Computed values

Calculations on a bismuth substitutional on tellurium (Bi_Te) (site 3 of 3) in TiPt2Se3Te3 (P3m1) (sublattice concentration 1/12) with rVV10 yield a ΔE_sub of 0.21 eV.
With PBEsol, we obtain for the (001) surface plane of Ni2AuCu8 (C2/m) (film 16.5 angstroms in thickness) a DOS within ~0.2 eV of E_F of 0.474 states/eV per atom.
Calculations on HfPt2S3Se3 (Cm) with MACE-MPA-0+D3(BJ) (machine-learned potential) yield a volume of 20.9 Å^3/atom.
Calculations on the (110) surface plane of GdAg2 (I4/mmm) (film 13.0 angstroms in thickness) with HSE06 yield a magnetic moment per atom of 2.50 μB/atom.